Simulation summary

In4AlPN4 (Imm2) was studied in HISS, where its hole mass (harmonic mean over directions) equals 0.305 m_e.
Si3CN4 (Pm, monoclinic) was studied in DFT (PBEsol), where its hole mass (harmonic mean over directions) equals 0.585 m_e, its shear modulus (Hill average) equals 98.92 GPa, its Young's modulus (Hill average) equals 241.9 GPa, its highest zone-centre vibration of the computed cell equals 1072 cm⁻¹, its energy of mixing from CN and SiN in the Pnnm structure equals 180.9 meV/atom and its Poisson's ratio (Hill average) equals 0.223.
Na2CaCl4 (sodium calcium chloride) (Cmmm, orthorhombic) was studied in DFT-LDA, where its hole mass (harmonic mean over directions) equals 1.443 m_e, its shear modulus (Hill average) equals 12.89 GPa, its Young's modulus (Hill average) equals 32.58 GPa, its Poisson's ratio (Hill average) equals 0.263 and its longitudinal speed of sound in a polycrystal equals 4.159 km/s.
Within N12, CsRbK2OI2 (I4mm, tetragonal) (remark: doubtful) is found to have a hole mass (harmonic mean over directions) of 2.118 m_e.
Within mBEEF, Cs2LiInI4 (cesium lithium indium iodide) (P2/m, monoclinic) (remark: doubtful: it relaxed to a cell whose proportions differ from the given one's by over 8%) is found to have a hole mass (harmonic mean over directions) of 1.001 m_e.
Within rVV10, CaTlSeI (R3m, rhombohedral) is found to have a hole mass (harmonic mean over directions) of 0.441 m_e.
Rb3KBr4F4 (Amm2) was studied in optB88-vdW, where its hole mass (harmonic mean over directions) equals 1.968 m_e and its energy of mixing from KBrF and RbBrF in the I4/mmm structure equals 4.095 meV/atom.
SnPb2SiO8 (P2/m, monoclinic) was studied in r2SCAN meta-GGA, where its hole mass (harmonic mean over directions) equals 2.437 m_e.
CsLiMgO2 (C2/m) was studied in r²SCAN+rVV10 (remark: doubtful), where its hole mass (harmonic mean over directions) equals 3.070 m_e.
Al3PAsSb (P3m1, trigonal) was studied in AM05, where its hole mass (harmonic mean over directions) equals 0.244 m_e.
YHgNS (R-3m) was studied in r²SCAN+D3(BJ), where its hole mass (harmonic mean over directions) equals 0.302 m_e.
CaZn2WO6 (calcium zinc tungsten oxide) (R3, rhombohedral) was studied in DFT (PBEsol), where its hole mass (harmonic mean over directions) equals 1.951 m_e, its shear modulus (Hill average) equals 59.34 GPa, its Young's modulus (Hill average) equals 155.6 GPa, its elastic constant C11 equals 237.7 GPa and its elastic constant C12 equals 107.9 GPa.
hafnium germanate (HfGeO4) (P2_12_12, orthorhombic) was studied in DFT (PBEsol), where its hole mass (harmonic mean over directions) equals 1.473 m_e, its shear modulus (Hill average) equals 76.96 GPa, its Young's modulus (Hill average) equals 205.4 GPa, its Poisson's ratio (Hill average) equals 0.335 and its longitudinal speed of sound in a polycrystal equals 6.158 km/s.
Within r2SCAN meta-GGA, NaAsCO (R-3, rhombohedral) is found to have a hole mass (harmonic mean over directions) of 2.635 m_e.
Ga2Al5As5Sb2 (R3m, rhombohedral) was studied in r2SCAN meta-GGA, where its hole mass (harmonic mean over directions) equals 0.208 m_e.
MgAl2GeN4 (I-42m) was studied in DFT (PBEsol) (remark: doubtful), where its hole mass (harmonic mean over directions) equals 0.706 m_e.
Within r2SCAN meta-GGA, CsKRb2Te2 (cesium potassium rubidium telluride) (P-3m1, trigonal) is found to have a hole mass (harmonic mean over directions) of 0.589 m_e, a shear modulus (Hill average) of 5.91 GPa, a Young's modulus (Hill average) of 15.47 GPa, an elastic constant C11 of 28.02 GPa and an elastic constant C12 of 19.14 GPa.
Within HLE17, ordered Ga2Se2.5S0.5 (Cm, monoclinic) (remark: doubtful) is found to have a hole mass (harmonic mean over directions) of 1.141 m_e.
Within r2SCAN meta-GGA, Cd3BiI3 (cadmium bismuth iodide) (Pm, monoclinic) is found to have a hole mass (harmonic mean over directions) of 0.131 m_e, a shear modulus (Hill average) of 4.65 GPa, a Young's modulus (Hill average) of 12.35 GPa, a Poisson's ratio (Hill average) of 0.328 and a longitudinal speed of sound in a polycrystal of 1.889 km/s.
Within DFT (PBEsol), Rh4S3OCl4 (P3m1, trigonal) is found to have a hole mass (harmonic mean over directions) of 1.613 m_e.
the Li-Ti-Pd-Ga compound LiTiPdGa (F-43m, cubic) was studied in SCAN, where its hole mass (harmonic mean over directions) equals 0.931 m_e.
Be2PN3 (Cmc2_1, orthorhombic) was studied in DFT-LDA, where its hole mass (harmonic mean over directions) equals 0.967 m_e.
Cs2Na2Mg4As3P (I4mm, tetragonal) was studied in SCAN+rVV10, where its hole mass (harmonic mean over directions) equals 0.660 m_e and its energy of mixing from CsNaMg2P2 and CsNaMg2As2 in the P4mm structure equals 6.003 meV/atom.
aluminum vanadate (AlVO4) (P2/c, monoclinic) was studied in DFT (PBEsol) (remark: doubtful), where its hole mass (harmonic mean over directions) equals 0.981 m_e.
AlPSiSe (P3m1, trigonal) was studied in rev-vdW-DF2, where its hole mass (harmonic mean over directions) equals 0.379 m_e, its shear modulus (Hill average) equals 21.03 GPa, its Young's modulus (Hill average) equals 52.39 GPa, its elastic constant C11 equals 125.5 GPa and its elastic constant C12 equals 27.60 GPa.
Within DFT (PBEsol), Ca2BiSbO6 (C2/m, monoclinic) (remark: doubtful) is found to have a hole mass (harmonic mean over directions) of 1.283 m_e.
Within DFT (PBEsol), KLiZnO2 (potassium lithium zinc oxide) (P3m1, trigonal) is found to have a hole mass (harmonic mean over directions) of 1.157 m_e, a shear modulus (Hill average) of 44.96 GPa, a Young's modulus (Hill average) of 112.9 GPa, an elastic constant C11 of 136.6 GPa and an elastic constant C12 of 50.40 GPa.
Within MGGAC, RhPTe (P2_13, cubic) is found to have a hole mass (harmonic mean over directions) of 0.316 m_e.
Within TASK, magnesium indium sulfide (MgIn2S4) (I-42m, tetragonal) (remark: doubtful) is found to have a hole mass (harmonic mean over directions) of 0.759 m_e.
Within DFT-LDA, In3AsS2Se4 (Cm, monoclinic) (remark: doubtful: the gap is so narrow that the bands may be inverted) is found to have a hole mass (harmonic mean over directions) of 0.526 m_e.
RbAgH2Cl4 (I222, orthorhombic) was studied in r2SCAN meta-GGA (remark: doubtful), where its hole mass (harmonic mean over directions) equals 3.175 m_e.
Within DFT (PBEsol), Cd6Te5Se (Cm, monoclinic) is found to have a hole mass (harmonic mean over directions) of 0.144 m_e, a shear modulus (Hill average) of 13.98 GPa, a Young's modulus (Hill average) of 37.80 GPa, a highest zone-centre vibration of the computed cell of 175.0 cm⁻¹, an energy of mixing from CdSe and CdTe in the R3m structure of 7.597 meV/atom and a Poisson's ratio (Hill average) of 0.352.